DFT results

Task: estimate the r2SCAN+rVV10 result for TeSe3O in P1.
Answer: shear elastic modulus 5.0 GPa, elastic modulus (E) 13.2 GPa, Poisson ratio (ν) 0.31, ρ 4.64 g/cm^3, inverse volume compressibility 11.0 GPa and universal elastic anisotropy (A_U) 4.8

Q: What does DFT (r2SCAN) give for CsMgBr3 in P63/mmc?
A: The r2SCAN band gap without spin-orbit coupling is 5.04 eV.

Q: What does DFT (r2SCAN) give for TmCu2Ge2 in I4/mmm?
A: The number of electrons in occupied 4p states per Ge atom is 3.3 and the centroid of the occupied Ge 4p PDOS (E_F = 0) is -3.79 eV.

Q: What does DFT (r2SCAN) give for Zr2CoRu in P4/mmm?
A: The resistivity × MFP, worst axis is 14.7 ×10⁻¹⁶ Ω m² and the transport spin polarization P_t is 38 %.

Q: What does DFT (r2SCAN) give for MnCu4Zn3 in R-3m?
A: The shear elastic modulus is 38.1 GPa, the elastic modulus (E) is 104 GPa, the Poisson ratio (ν) is 0.36, the ρ is 8.29 g/cm^3, the inverse volume compressibility is 128 GPa and the universal elastic anisotropy (A_U) is 12.

Task: estimate the DFT (r2SCAN) result for Bi2PdO4 in I4cm.
Answer: distance between the nearest palladium and oxygen atoms 2.02 Å and distance between the nearest bismuth and oxygen atoms 2.20 Å

Task: estimate the DFT (r2SCAN) result for VCrAlC in P6_3mc.
Answer: C11 336 GPa, C12 55.9 GPa, C13 78.7 GPa, C33 337 GPa and C44 133 GPa

Task: estimate the DFT (r2SCAN) result for WCrAl2 in F-43m.
Answer: DOS at E_F with SOC 0.09 per eV per atom and cohesive energy with SOC 4.57 eV atom⁻¹